{"formula": "MoN", "sg": "Pnma", "case": "C_i diffusion, in its stable configuration C displaces N and occupies its site, at the highest-energy transition state for 3D diffusion, C coordinated by 2 N and 3 Mo", "xc": "r2SCAN meta-GGA", "shortest C-N distance [Å]": 1.80, "shortest C-Mo distance [Å]": 1.83, "distance of C from the nearest ideal Mo site [Å]": 1.31, "length of C's hop [Å]": 2.59}